AlInPO5 (P1) / HSE06@PBE / calculated band gap Eg: 4.11 eV
BiSb3Te4Se2, nanosheet / GLLB-SC / calculated band gap Eg: 1.56 eV
(10-10)-oriented 6H-zinc monosulfide surface, 4.4 Å thick film / HSE06@PBE / calculated band gap Eg: 1.83 eV; vs experiment: bulk ZnS (6H, P63mc): band gap 3.84 eV
MgO (Fm-3m), (001) surface, 12.6 Å film / PBEsol / calculated band gap Eg: 3.71 eV; vs experiment: bulk MgO (Fm-3m): band gap 8.0 eV (probably optical gap)
(010)-oriented α-molybdenum digermanide surface, 6.9 Å thick film / PBE / calculated band gap Eg: 0.00 eV; vs experiment: bulk MoGe2 (phase not stated): band gap 0 eV (metallic, no gap)
(101)-oriented φ-AgIn2 surface (I4/mcm), 8.9 Å thick film / r2SCAN / calculated band gap Eg: 0.00 eV; vs experiment: bulk AgIn2 (C16, I4/mcm): band gap 0 eV (a metal, no gap)
CsGaS2-mC16 (C2/c) / PBE / calculated band gap Eg: 3.00 eV
(11-20)-oriented NbSbF surface (R3m), 4.6 Å thick film / PBE / calculated band gap Eg: 0.00 eV
MnSe2 (manganese diselenide) (Pa-3) / r2SCAN (remark: not the ground state) / calculated band gap Eg: 0.00 eV
SnSi2Ge3 (I-4m2) / PBEsol / calculated band gap Eg: 0.15 eV
rock-salt CsCl (Fm-3m), (001) surface, 13.8 Å film / r2SCAN+D3(BJ) / calculated band gap Eg: 5.40 eV; vs experiment: bulk CsCl (Pm-3m): band gap 8.3 eV
ordered GeTe0.25Se0.75, nanosheet / GLLB-SC / calculated band gap Eg: 1.66 eV